Mg₂PbCl₆ in P3̄1m, shear strain of +3.38% between the [11̄00] and [112̄0] directions; GGA-PBEsol; median optical excitation energy: 8.488 eV; ΔE vs. the undeformed cell: 1.418 meV atom⁻¹; shear stress σs: 0.547 GPa
TiZrK₂O₆ in Cm, [100] axis strained uniaxially by +0.8%; PET-OMAD-S (machine-learned potential); atomic volume: 13.2 Å³ per atom
Ag₄Au in I4/mmm; vdW-DF3-opt2; computed band-gap energy: 0.00 eV
Cu₄Rh₅ in I4/mmm; r²SCAN; atomic volume: 12.9 Å³ per atom